Computed values

magnesium and silicon co-doped AlN, hexagonal BN-like polymorph with planarity enforced, 8.33% and 8.33% of cation sites respectively, clamped to the wurtzite phase's (0001) plane at +1% biaxial strain, one quasi-random Al40Mg4Si4N48 cell
functional: r²SCAN+rVV10
effective coordination number of Al: 3.8
average bond length of Al: 1.850 Å
effective coordination number of Mg: 4.1
average bond length of Mg: 1.962 Å
effective coordination number of Si: 3.7
average bond length of Si: 1.760 Å

Be/Sn co-doped rocksalt AlN with 25% Be and 25% Sn on the cation sites, stress-free, one quasi-random Al24Be12Sn12N48 cell
functional: r²SCAN+rVV10
effective coordination number of Al: 5.6
average bond length of Al: 2.039 Å
effective coordination number of Sn: 5.8
average bond length of Sn: 2.148 Å
effective coordination number of Be: 3.0
average bond length of Be: 1.709 Å

HfO2:Al,H (P21/c monoclinic) with 6.25% cation-site Al and 3.12% anion-site H, stress-free, one quasi-random Hf30Al2O62H2 cell
functional: r²SCAN+rVV10
effective coordination number of Al: 5.3
average bond length of Al: 1.935 Å
effective coordination number of Hf: 6.7
average bond length of Hf: 2.119 Å
effective coordination number of O: 3.4
average bond length of O: 2.109 Å

layered hexagonal (held flat) AlN with Y on 33.3% of the cation sites, clamped to the wurtzite phase's (0001) plane at +1% biaxial strain, one quasi-random Al32Y16N48 cell
functional: r²SCAN+rVV10
effective coordination number of Al: 3.5
average bond length of Al: 1.880 Å
effective coordination number of Y: 4.3
average bond length of Y: 2.205 Å
effective coordination number of N: 3.1
average bond length of N: 1.926 Å

strontium- and tin-codoped wurtzite AlN, with 25% and 25% of cation sites occupied, respectively, stress-free, one quasi-random Al24Sr12Sn12N48 cell
functional: r²SCAN+rVV10
effective coordination number of Al: 3.8
average bond length of Al: 1.914 Å
effective coordination number of Sr: 4.2
average bond length of Sr: 2.454 Å
effective coordination number of Sn: 3.9
average bond length of Sn: 2.075 Å

indium and lutetium co-doped AlN, hexagonal BN-like polymorph with planarity enforced, 8.33% and 8.33% of cation sites respectively, stress-free, one quasi-random Al40In4Lu4N48 cell
functional: r²SCAN+rVV10
effective coordination number of Al: 4.4
average bond length of Al: 1.958 Å
effective coordination number of In: 4.9
average bond length of In: 2.149 Å
effective coordination number of Lu: 4.8
average bond length of Lu: 2.167 Å

Al-substituted m-phase ZrO2 (P21/c) with an Al cation fraction of 12.5% and a compensating O-vacancy fraction of 3.12%, clamped to the polar phase's (001) plane at -2% biaxial strain, in its own lowest orientation, one quasi-random Zr28Al4O62 cell
functional: r²SCAN+rVV10
effective coordination number of Al: 5.5
average bond length of Al: 1.913 Å
effective coordination number of Zr: 6.4
average bond length of Zr: 2.116 Å
effective coordination number of O: 3.2
average bond length of O: 2.083 Å

polar orthorhombic (Pca21) ZrO2 with Al on 6.25% of the cation sites and Ta on 6.25% of the cation sites, clamped to the polar phase's (001) plane at -2% biaxial strain, in its own lowest orientation, one quasi-random Zr28Al2Ta2O64 cell
functional: r²SCAN+rVV10
effective coordination number of Al: 5.8
average bond length of Al: 1.963 Å
effective coordination number of Zr: 6.5
average bond length of Zr: 2.138 Å
effective coordination number of Ta: 6.4
average bond length of Ta: 2.034 Å

cubic zinc-blende Al0.75Sc0.25N with 8.33% of the cations substituted by Mg and 8.33% by Hf, stress-free, one quasi-random Al28Sc12Hf4Mg4N48 cell
functional: r²SCAN+rVV10
effective coordination number of Al: 4.0
average bond length of Al: 1.914 Å
effective coordination number of Sc: 3.9
average bond length of Sc: 2.070 Å
effective coordination number of Mg: 4.0
average bond length of Mg: 2.073 Å